Computed values

When AuTi2As3 (P-4m2) is calculated with GGA-PBEsol, the ΔHf is -0.56 eV per atom.
When ordered CdS0.8Se0.2 (Cm) is calculated with optB88-vdW (remark: doubtful: it includes the strain energy of another functional's geometry), the ΔHf is -0.71 eV per atom.
We ran GGA-PBEsol on Ba4YLu3O10 (C2) and found that its ΔHf is -3.17 eV per atom.
We ran SevenNet-l3i5+D3(BJ) (machine-learned potential) on LiTiNO (Pmmn) and found that its ΔHf is -2.14 eV per atom.
When Hf2CdC (R3m) is calculated with GGA-PBEsol, the ΔHf is -0.59 eV per atom.
We ran LAK on BaCuInSi2 (I-4m2) (remark: doubtful: it includes the strain energy of another functional's geometry) and found that its ΔHf is -0.16 eV per atom.
We ran PET-OMAD-S (machine-learned potential) on AlSe (R3m) (remark: doubtful: it includes the strain energy of another functional's geometry) and found that its ΔHf is -0.66 eV per atom.
When MnRhPtIn (F-43m) is calculated with rSCAN (remark: doubtful: it includes the strain energy of another functional's geometry), the ΔHf is -0.58 eV per atom.
We ran GGA-PBEsol on MgCd2ZnTe4 (R3m) and found that its ΔHf is -0.48 eV per atom.
When ordered Sr0.5Ca0.5PtGeSi2 (Amm2) is calculated with r²SCAN, the ΔHf is -0.66 eV per atom.
We ran HSE06 on In3BN4 (P-43m) and found that its ΔHf is 0.09 eV per atom.
When KScSe2 (P-3m1) is calculated with r²SCAN, the ΔHf is -1.86 eV per atom.